DFT results

When BaLa4Cu5O12 [P4/m] is calculated with r²SCAN+U, the field gradient Vzz (Ba) is -2.23 ×10²¹ V/m², the field gradient's asymmetry (Ba) is 0.00, the quadrupole coupling size (Ba) is 12.7 MHz, the highest NQR line (Ba) is 6.37 MHz, the field gradient Vzz (La) is 14.3 ×10²¹ V/m² and the field gradient's asymmetry (La) is 0.67. When Cr1 Cs1 P2 S6 Te1 [C2, monoclinic] is calculated with r²SCAN+rVV10, the distance to the next valence band of its spin is 0.17 eV. When C4H8ClLiO2 [P212121] is calculated with r²SCAN+rVV10, the elastic constant (C44) is 10.2 GPa, the elastic constant (C55) is 10.3 GPa and the elastic constant (C66) is 6.7 GPa. We ran r²SCAN on intermetallic Y$_2$MgCu [Cmcm, orthorhombic] and found that its resistivity times mean free path along worst axis is 29.3 ×10⁻¹⁶ Ω m². When intermetallic BaAuZn$_2$Sn [I4mm, tetragonal] is calculated with r²SCAN, the width of hyperbolic range is 0.00 eV and the mean interband ε2 from 800 to 2500 nm is 18. We ran r²SCAN on intermetallic Ca$_2$Ag$_3$AuAl$_4$ [P$\bar{4}$m2, tetragonal] and found that its interband ε2 (0.5 eV) is 111, its interband ε2 (0.75 eV) is 49, its interband ε2 (1 eV) is 26, its interband ε2 (1.25 eV) is 19, its interband ε2 (1.5 eV) is 14 and its interband ε2 (2 eV) is 14. When InTi$_3$S$_6$ (indium titanium sulfide) [P$\bar{3}$m1, trigonal] is calculated with r²SCAN+rVV10, the volume is 19.7 Å³/atom. We ran r²SCAN on intermetallic RhZn$_{13}$ [C2/m, monoclinic] and found that its field gradient Vzz (Rh) is -1.04 ×10²¹ V/m² and its field gradient's asymmetry (Rh) is 0.44. When intermetallic YScMg [P4/nmm, tetragonal] is calculated with r²SCAN, the resistivity times mean free path along worst axis is 157 ×10⁻¹⁶ Ω m². We ran r²SCAN+rVV10 on Cl1 I5 Na6 [C2/m, monoclinic] and found that its mean Bader charge (Na) is 0.87 e, its mean Bader charge (I) is -0.86 e and its mean Bader charge (Cl) is -0.91 e. We ran r²SCAN+rVV10 shifted to the HSE06 gap on koettigite (Zn$_3$(AsO$_4$)$_2$·8H$_2$O) and found that its refractive index at 589 nm (at 17° from a) is 1.65, its refractive index at 589 nm (along b) is 1.67 and its refractive index at 589 nm (at 32° from c) is 1.68. When it is measured, the refractive index is 1.638 (koettigite, at 589 nm). When intermetallic MgPd$_4$Sn [C2/m, monoclinic] is calculated with r²SCAN, the states at Fermi level with spin-orbit coupling is 0.37 per eV per atom. We ran r²SCAN+U+rVV10 on NiSO$_3$·6H$_2$O [R3, rhombohedral] and found that its elastic constant (C15) is 4.2 GPa. We ran r²SCAN+rVV10 on Zn(HSeO3)2·4H2O [C2/c] and found that its electron density of states mass is 6.6 m_e, its effective density of conduction states at 300 K is 4.3e+20 per cm³, its distance to the next conduction band is 0.02 eV, its hole mass is 6.8 m_e, its hole density of states mass is 8.8 m_e and its effective density of valence states at 300 K is 6.5e+20 per cm³. We ran r²SCAN on VCuSn4 [P4/mcc] and found that its electrons per atom (filled shells, V 3d) is 4.0, its band centre from the Fermi level (filled shells, V 3d) is -1.57 eV, its electrons per atom (filled shells, Cu 3d) is 9.7, its band centre from the Fermi level (filled shells, Cu 3d) is -3.50 eV, its electrons per atom (filled shells, Sn 5s) is 1.6 and its band centre from the Fermi level (filled shells, Sn 5s) is -7.07 eV. When intermetallic Ta$_2$V$_3$Mn [P6$_3$/mmc, hexagonal] is calculated with r²SCAN, the states at the Fermi level is 0.41 per eV per atom.